DFT-PBEsol gives Al2PAs (space group Ima2, #46) a volume of 21.7 Å³ per atom. DFT-PBEsol predicts that TlAl2CAs (space group P4mm, #99) (under biaxial strain of +3% in the (001) plane) has a volume of 20.7 Å³ per atom. DFT (LDA) gives Sr2PbTiO6 (space group Amm2) a mean electron mass of 0.63 electron masses. GLLB-SC gives double perovskite Cs2CuBiCl6 (at a pressure of 8 GPa) a mean electron mass of 0.38 electron masses. TPSS predicts that SrPd2Sb2 (space group I4/mmm, #139) (at a pressure of 8 GPa) has a density of states within about 0.2 eV of the Fermi level of 0.348 states/eV per atom. optB88-vdW predicts that 2H-SnS2 (space group P-3m1) (remark: doubtful: it includes the strain energy of another functional's geometry) has an energy relative to the P63mc structure of -0.89 meV/atom. r2SCAN+D3(BJ) predicts that TaWS2Te2 (space group Cm, #8) (+3% [010] uniaxial strain) has a lattice constant a of 12.98 Å, a lattice constant b of 3.536 Å, a lattice constant c of 5.919 Å, a density of 8.450 g/cm³, a mean distance to the nearest neighbour of 2.533 Å and a shortest distance from W to its first shell of neighbours of 2.415 Å. MACE-MPA-0 (machine-learned potential) predicts that Ba2RuNbO6 (space group P4/mmm) has a shear modulus (Hill average) of 70.73 GPa, a Young's modulus (Hill average) of 184.2 GPa, an elastic constant C11 of 256.0 GPa, an elastic constant C12 of 105.0 GPa, an elastic constant C13 of 114.0 GPa and an elastic constant C33 of 221.4 GPa.